Calculated properties

Task: estimate the PBE+D3(BJ) result for InBi2SbTe4Se2 [Cm].
Answer: energy of mixing ΔE_mix (reference states: Bi2InSbTe6 and Bi2InSbSe6, both in space group Cm) 7.603 meV per atom

Task: estimate the PBEsol+D3 result for InBi2SbTe3Se3 [Cm] (remark: doubtful: it includes the strain energy of another functional's geometry).
Answer: energy of mixing ΔE_mix (reference states: Bi2InSbTe6 and Bi2InSbSe6, both in space group Cm) 9.429 meV per atom